First-principles data

formula & symmetry & functional & remark & formation enthalpy [eV atom⁻¹] \\
\hline
platinum manganese telluride PtMnTe4 & P2/m & r2SCAN+rVV10 & not the ground state & -0.40 \\
BaSrAl3GaO8 & P3 & r2SCAN+D4 & - & -3.14 \\
Ti3CuAl2 & P4/mmm & optPBE-vdW & - & -0.31 \\
ZnPS3 & R-3 & PBEsol+D3(BJ) & - & -0.54 \\